Within RPBE, Ag at the Cu/rock-salt TaN coincidence interface (Cu(111) ∥ TaN(111), Ta-terminated) (1 solute per 0.72 nm², 13:9 surface unit cell match, twist angle 13.9°, TaN strain -2.3% and -2.3%) (remark: the same calculation in r2SCAN missed its lab check; an idealized interface, with no sites tried inside the TaN; the partner has distorted; the conductor would break within itself first) is found to have a Rice-Wang change in the work of separation per solute atom (negative if embrittling) (solute on the TaN fracture surface) of -0.83 eV.
Cl at the fcc Cu Σ19(331)[1-10] symmetric tilt grain boundary (solute coverage of one atom per 1.11 nm²) was studied in DFT (r2SCAN) (remark: only its sign was checked against measurements), where its Rice-Wang change in the work of separation per solute atom (negative if embrittling) (solute at its most stable site on either fracture surface) equals -3.08 eV and its change in the work of separation per area (solute at its most stable site on either fracture surface) equals -0.44 J/m².
Within DFT (PBEsol), the interfacial carbon interstitial in coincidence-matched CoSi<sub>2</sub>(111)/3C-SiC(111) with Si termination on both slabs (1 solute per 1.10 nm², 9:13 surface unit cell match, twist angle 13.9°, SiC strain 1.5% and 1.5%) (remark: the same calculation in r2SCAN missed its lab check; an idealized interface, with no sites tried inside the SiC) is found to have a Rice-Wang change in the work of separation per solute atom (negative if embrittling) (solute on the CoSi2 fracture surface) of 1.08 eV.
Within DFT (PBEsol), Ni at the Rh(111)/α-Al<sub>2</sub>O<sub>3</sub>(0001) coincidence interface with Al-terminated α-Al<sub>2</sub>O<sub>3</sub> (1 solute per 0.75 nm², 3:1 surface unit cell match, twist angle 30°, Al<sub>2</sub>O<sub>3</sub> strain -2.2% and -2.2%) (remark: the same calculation in r2SCAN missed its lab check; an idealized interface, with no sites tried inside the Al2O3; the cell's two interfaces act on each other across the thin layer) is found to have a Rice-Wang change in the work of separation per solute atom (negative if embrittling) (solute on the Rh fracture surface) of 0.12 eV.
Within DFT (PBEsol), Ti at the coincidence interface of Ru(0001) with Al-terminated α-Al2O3(0001) (1 solute per 0.76 nm², 3:1 surface unit cell match, twist angle 30°, Al<sub>2</sub>O<sub>3</sub> strain -1.6% and -1.6%) (remark: the same calculation in r2SCAN missed its lab check; an idealized interface, with no sites tried inside the Al2O3; the cell's two interfaces act on each other across the thin layer) is found to have a Rice-Wang change in the work of separation per solute atom (negative if embrittling) (solute on the Ru fracture surface) of 0.29 eV.
Cl substituting for Ti at the coincidence interface of C54 TiSi2(001) with bcc Ta(110) (one solute per 1.18 nm² of interface, 6:15 commensurate surface cells, twist angle 10.7°, in-plane strains of 1.6% and 0.2% in Ta, axes chosen so that a < b < c) was studied in RPBE (remark: the same calculation in r2SCAN missed its lab check; an idealized interface, with no sites tried inside the Ta; the conductor would break within itself first), where its Rice-Wang change in the work of separation per solute atom (negative if embrittling) (solute on the Ta fracture surface) equals -3.76 eV.
interstitial N at the coincidence interface of tetragonal MoSi2(110) with Ti(0001) (one solute atom per 0.71 nm², matched at 4:9 surface cells, rotated by 0.1°, Ti strained by 2.8% and 2.5%) was studied in DFT (PBEsol) (remark: the same calculation in r2SCAN missed its lab check; an idealized interface, with no sites tried inside the Ti; the conductor would break within itself first), where its Rice-Wang change in the work of separation per solute atom (negative if embrittling) (solute on the Ti fracture surface) equals -0.54 eV.
Within DFT (r2SCAN), substitutional S at the Ni site of the Σ5 (210)[001] symmetric tilt grain boundary in CsCl-type NiAl (solute coverage of one atom per 0.73 nm²) (remark: not checked against measurements; the host has moments that may be an artifact) is found to have a Rice-Wang change in the work of separation per solute atom (negative if embrittling) (solute left where the cleavage finds it) of -2.73 eV, a change in the work of separation per area (solute left where the cleavage finds it) of -0.60 J/m² and a free-surface segregation energy from a substitutional site in bulk NiAl (negative if bound) (solute left where the cleavage finds it) of -4.22 eV.
Ag at the coincidence interface of Cu(111) with Ti-terminated TiN(111) (one solute atom per 0.66 nm², matched at 4:3 surface cells, rotated by 30°, TiN strained by -2.4% and -2.4%) was studied in DFT (PBEsol) (remark: the same calculation in r2SCAN missed its lab check; an idealized interface, with no sites tried inside the TiN; the conductor would break within itself first), where its Rice-Wang change in the work of separation per solute atom (negative if embrittling) (solute on the TiN fracture surface) equals -0.58 eV.
Within RPBE, interstitial H at the coincidence interface of Si-terminated CoSi2(111) with N-terminated WC-type TaN(0001) (one solute atom per 0.86 nm², matched at 7:12 surface cells, rotated by 10.9°, TaN strained by -2.2% and -2.2%) (remark: the same calculation in r2SCAN missed its lab check; an idealized interface, with no sites tried inside the TaN; a lower structure may exist; the clean interface may be only metastable; the conductor would break within itself first; the fracture surfaces are metastable) is found to have a Rice-Wang change in the work of separation per solute atom (negative if embrittling) (solute on the TaN fracture surface) of -1.08 eV.
Within DFT (r2SCAN), S substituting for Si at the metastable form of the coincidence interface of C54 TiSi2(001) with N-terminated TiN(111) (1 solute atom/1.38 nm², supercell matching 7:19 surface cells, rotation θ = 4.2°, ε(TiN) = -3.1%, -3.6%, with a < b < c) (remark: this method missed its lab check; an idealized interface, with no sites tried inside the TiN; the clean interface may be only metastable; the host has moments that may be an artifact; the conductor would break within itself first; the fracture surfaces are metastable) is found to have a Rice-Wang change in the work of separation per solute atom (negative if embrittling) (solute on the TiSi2 fracture surface) of -2.24 eV and a change in the work of separation per area (solute on the TiSi2 fracture surface) of -0.26 J/m².
Ti solute at the hcp Ru Σ7 (0001) twist grain boundary (solute coverage of one atom per 1.33 nm²) was studied in DFT (r2SCAN) (remark: only its sign was checked against measurements), where its Rice-Wang change in the work of separation per solute atom (negative if embrittling) (solute at its most stable site on either fracture surface) equals -0.13 eV and its change in the work of separation per area (solute at its most stable site on either fracture surface) equals -0.02 J/m².
Within RPBE+D4, interstitial C at the coincidence interface of B20 CoSi(001) with two sheets of graphene (one solute atom in 0.77 nm², cells matched 4:15 at the surfaces, in-plane twist 15°, graphene strains 0.8% and -3%) (remark: the same calculation in r2SCAN missed its lab check; an idealized interface, with no sites tried inside the graphene; the interface was relaxed in a higher electronic state; the host has moments that may be an artifact) is found to have a Rice-Wang change in the work of separation per solute atom (negative if embrittling) (solute on the graphene fracture surface) of 4.53 eV.
Within DFT (PBEsol), S on the Al sublattice at the Σ5 (310)[001] symmetric tilt GB of θ-phase CuAl<sub>2</sub> (solute coverage of one atom per 0.91 nm²) (remark: not checked against measurements) is found to have a Rice-Wang change in the work of separation per solute atom (negative if embrittling) (solute left where the cleavage finds it) of -0.40 eV.
tin solute at the Σ9 (221)[1-10] coincidence-site-lattice symmetric tilt boundary in bcc molybdenum (solute coverage of one atom per 0.89 nm²) was studied in DFT (PBEsol) (remark: only its sign in r2SCAN was checked against measurements), where its Rice-Wang change in the work of separation per solute atom (negative if embrittling) (solute left where the cleavage finds it) equals -1.22 eV.
Within RPBE, Si substituting for Ir at the Σ3 (111)[1-10] symmetric tilt grain boundary in CsCl-type IrAl (one solute atom per 0.62 nm²) (remark: not checked against measurements; the fracture surfaces are metastable) is found to have a Rice-Wang change in the work of separation per solute atom (negative if embrittling) (solute at its most stable site on either fracture surface) of -1.93 eV.
Within RPBE, interfacial B at coincident W(001)/TiN(001) (1 solute per 0.80 nm², 8:9 surface unit cell match, twist angle 45°, TiN strain -0.2% and -0.2%) (remark: the same calculation in r2SCAN missed its lab check; an idealized interface, with no sites tried inside the TiN) is found to have a Rice-Wang change in the work of separation per solute atom (negative if embrittling) (solute on the W fracture surface) of 0.03 eV.
Within RPBE, interfacial Ru in the Rh(111)/SiO<sub>2</sub>(0001) coincidence interface (crystalline SiO<sub>2</sub>, α-quartz structure, O-terminated) (1 solute per 0.81 nm², 13:4 surface unit cell match, twist angle 13.9°, SiO<sub>2</sub> strain -1.5% and -1.5%) (remark: the same calculation in r2SCAN missed its lab check; an idealized interface, with no sites tried inside the SiO2; the fracture surfaces are metastable; the bare oxygen-rich face may have a lower form) is found to have a Rice-Wang change in the work of separation per solute atom (negative if embrittling) (solute on the Rh fracture surface) of 0.24 eV.
Mn_Al at the NiAl(110)/α-quartz SiO<sub>2</sub>(0001) coincidence interface with O-terminated SiO<sub>2</sub> (1 solute per 1.74 nm², 15:8 surface unit cell match, twist angle 30°, SiO<sub>2</sub> strain 2.9% and 0.8%) was studied in DFT (r2SCAN) (remark: this method missed its lab check; an idealized interface, with no sites tried inside the SiO2; the partner has distorted; the conductor would break within itself first; the fracture surfaces are metastable; the bare oxygen-rich face may have a lower form), where its Rice-Wang change in the work of separation per solute atom (negative if embrittling) (solute on the NiAl fracture surface) equals -0.11 eV and its change in the work of separation per area (solute on the NiAl fracture surface) equals -0.01 J/m².
Cl substituting on the Si site at the (211) twin interface in C11b-type MoSi<sub>2</sub> (solute coverage of one atom per 0.85 nm²) was studied in DFT (r2SCAN) (remark: not checked against measurements), where its Rice-Wang change in the work of separation per solute atom (negative if embrittling) (solute left where the cleavage finds it) equals -2.87 eV, its change in the work of separation per area (solute left where the cleavage finds it) equals -0.54 J/m² and its free-surface segregation energy from a substitutional site in bulk MoSi2 (negative if bound) (solute left where the cleavage finds it) equals -4.65 eV.
Within RPBE, Ni impurity at the coincidence interface of (111)-oriented Cu and (0001)-oriented Ru (A = 0.72 nm² per solute, coincidence lattice of 13:12 surface meshes, azimuthal rotation 16.1°, Ru strained by -2.7% and -2.7%) (remark: the same calculation in r2SCAN missed its lab check; an idealized interface, with no sites tried inside the Ru; the conductor would break within itself first) is found to have a Rice-Wang change in the work of separation per solute atom (negative if embrittling) (solute on the Ru fracture surface) of 0.61 eV.
Within DFT (PBEsol), O in an interstitial site at the coincidence boundary between MoSi<sub>2</sub>(110) (tetragonal) and SiC(111) (3C polytype, Si-terminated) (1 solute per 0.71 nm², 4:9 surface unit cell match, twist angle 0.1°, SiC strain -2% and -2.3%) (remark: the same calculation in r2SCAN missed its lab check; an idealized interface, with no sites tried inside the SiC; includes a transfer of charge that parted faces wouldn't have) is found to have a Rice-Wang change in the work of separation per solute atom (negative if embrittling) (solute on the SiC fracture surface) of -1.20 eV.
Cu at the coincidence interface of Rh(111) with bcc Ta(110) (one solute atom per 0.75 nm², matched at 6:5 surface cells, rotated by 19.5°, Ta strained by -0.4% and -2.4%) was studied in DFT (r2SCAN) (remark: this method missed its lab check; an idealized interface, with no sites tried inside the Ta; the host has moments that may be an artifact; the conductor would break within itself first), where its Rice-Wang change in the work of separation per solute atom (negative if embrittling) (solute on the Rh fracture surface) equals -0.19 eV and its change in the work of separation per area (solute on the Rh fracture surface) equals -0.04 J/m².
copper at the coincidence-lattice interface between the (0001) face of Ru and the (001) face of TiN (1 solute per 1.01 nm², 16:11 surface unit cell match, twist angle 4.3°, TiN strain 3.1% and -0.2%) was studied in DFT (r2SCAN) (remark: this method missed its lab check; an idealized interface, with no sites tried inside the TiN; may not be fully relaxed), where its Rice-Wang change in the work of separation per solute atom (negative if embrittling) (solute on the TiN fracture surface) equals 2.50 eV and its change in the work of separation per area (solute on the TiN fracture surface) equals 0.40 J/m².